First-principles data

Ti(NMe2)4 adsorbed on Si(110), with one H on each top Si atom, coverage 0.80 × 10¹⁴ cm⁻², molecular state; r2SCAN+rVV10; shortest nonbonded H···Si distance between adsorbate H and surface Si 2.99 angstrom; largest Ti-N bond length change, adsorbed minus free molecule -0.018 angstrom